* Sc5Hf (C2/m): r²SCAN states at Fermi level with spin-orbit coupling 1.28 per eV per atom, cohesive energy with spin-orbit coupling 4.24 eV/atom
* Mg3PtIn3Ge2 (P-62m): r²SCAN states at Fermi level with spin-orbit coupling 0.15 per eV per atom